Simulation summary

Within band alignment (HSE06, as a correction to r²SCAN+rVV10), the (100) face of GaSiO₃ (C2/c, #15) (against: Si) is found to have a CBO vs Si (HSE06, most stable facet) of 2.56 eV, a HSE06 hole injection barrier from silicon at the most stable surface of 0.54 eV and a minimum band offset relative to silicon (HSE06) of 0.54 eV.
The (310) face of CuMgInTe₃ (C222₁, #20) (against: Si) was studied in band alignment (HSE06, as a correction to r²SCAN+rVV10), where its CBO vs Si (HSE06, most stable facet) equals 0.40 eV, its HSE06 hole injection barrier from silicon at the most stable surface equals -0.04 eV and its minimum band offset relative to silicon (HSE06) equals -0.04 eV.